DFT results

At the DFT-r2SCAN level, dissolved Sn in TiSi2 [Cmcm] (rich limits set by the pure elements or spontaneous vacancies, ignoring other compounds) (remark: this method missed its lab check) shows an equilibrium activation energy for diffusion by the Si vacancy mechanism, relative to its most stable site (Ti-rich limit) of 0.62 eV and a Si-rich equilibrium activation enthalpy of diffusion via V_Si, with its most stable site as the zero of energy of 1.33 eV.